According to rVV10, VS₂H (space group R3m) (uniaxially strained by +3% along [11̄00]) has a directionally averaged hole effective mass (harmonic mean) of 2.454 mₑ, a strain energy of 6.378 meV/atom and an axial stress under uniaxial loading (tensile positive) of 4.890 GPa.
According to MS2, magnesium dicarbide (space group C2/m) has a directionally averaged hole effective mass (harmonic mean) of 1.489 mₑ.
According to LDA, CaInAlSe₄ (space group I4̄) (-2% (100) biaxial strain) has a directionally averaged hole effective mass (harmonic mean) of 1.025 mₑ.
According to rev-vdW-DF2, Mo₂S₂SeTe (space group P3m1) (-1% (0001) biaxial strain) has a directionally averaged hole effective mass (harmonic mean) of 1.206 mₑ, a strain energy of 3.052 meV/atom and an average in-plane normal stress (+ tensile, − compressive) of -2.322 GPa.